[optB88-vdW] InSe, isolated sheet: electron affinity = 4.79 eV
[PET-MAD-S 1.6 (machine-learned potential)] InGaO3 in R3c, +0.8% biaxial strain in the (0001) plane (remark: without LO-TO splitting): top optical phonon = 646 cm-1
[RPBE] orthorhombic Ba3Ti2SnO9 in Cmm2, under uniaxial strain of +1.2% in the [010] direction: volume = 14.4 Å³/atom
[GGA-PBEsol] FeRu in R-3m (remark: not the ground state; doubtful): largest spin moment on one atom = 1.955 μB, energy relative to the P4/nmm structure = 68.08 meV/atom
[MACE-MPA-0 (machine-learned potential)] Cs2AgCoF6 in Fm-3m: volume = 18.0 Å³/atom
[MACE-MPA-0 (machine-learned potential)] defect chalcopyrite CdAl2Te4: volume = 34.1 Å³/atom
[GGA-PBEsol] rhombohedral LiHNb2O6 in R3: lattice constant a = 4.847 Å, lattice constant c = 14.16 Å, density = 5.009 g/cm³, mean distance to the nearest neighbour = 1.739 Å, shortest distance from Nb to its first shell of neighbours = 1.861 Å, longest distance from Nb to its first shell of neighbours = 2.056 Å
[GGA-PBE] tetragonal CaFe10Si2 in P4/nmm: lattice constant a = 8.314 Å, lattice constant c = 4.792 Å
[PET-MAD-S 1.6 (machine-learned potential)] CuPt-ordered InGaAs2 in R3m: energy of formation = -0.38 eV/atom
[GGA-PBE] orthorhombic In4BP4As in Imm2: computed band gap = 0.00 eV
[r²SCAN] rhombohedral MnPbO3 in R3c (remark: not the ground state): density of states within about 0.4 eV of the Fermi level = 0.247 states/eV per atom, spin polarisation near the Fermi level = 80.32 %, largest spin moment on one atom = 3.021 μB
[GGA-PBE] rhombohedral VF3 in R-3c: largest spin moment on one atom = 1.880 μB
[r²SCAN] Bi2Se2Te, isolated sheet, -1.6% in-plane biaxial strain: electron affinity = 4.34 eV
[GGA-PBE] Y2ScAlN4 in R3m (remark: doubtful: it includes the strain energy of another functional's geometry): energy of formation = -1.54 eV/atom
[GGA-PBEsol] rhombohedral Zn3InAlO6 in R3m, under 3 GPa: computed smallest direct gap = 0.148 eV
[GGA-PBE] tetragonal EuNaInHg in P4/nmm: largest spin moment on one atom = 6.816 μB
[GGA-PBE] rhombohedral TaNb2C3 in R32, under uniaxial strain of -1.5% in the [0001] direction: computed band gap = 0.00 eV
[GGA-PBE] rhombohedral FeCo3S8 in R-3: lattice constant a = 7.742 Å, lattice constant c = 9.490 Å, density = 4.946 g/cm³, mean distance to the nearest neighbour = 2.212 Å, shortest distance from S to its first shell of neighbours = 2.144 Å, longest distance from S to its first shell of neighbours = 2.305 Å
[rev-vdW-DF2] tetragonal MgGe3O4 in I4mm: density = 4.377 g/cm³, mean distance to the nearest neighbour = 2.018 Å, lattice constant a = 5.199 Å, lattice constant c = 8.595 Å, mean distance from the Ge site to its 4 nearest neighbours = 2.076 Å
[GGA-PBEsol] orthorhombic SnTiO3 in Amm2: hole mass (harmonic mean over directions) = 0.439 m_e
[LDA] cubic In4SbP3 in P-43m, +0.8% isotropic strain within the (001) plane (remark: without LO-TO splitting): top optical phonon = 301 cm-1
[PBE+U] triclinic V2InSbO6 in P1: energy of formation = -2.03 eV/atom
[r²SCAN] orthorhombic Pb3HfZr2O9 in Cmmm (remark: doubtful: it includes the strain energy of another functional's geometry): energy of formation = -2.77 eV/atom
[GGA-PBE] SnS, sheet: lowest optical phonon at the zone centre (negative if imaginary) = 50.68 cm⁻¹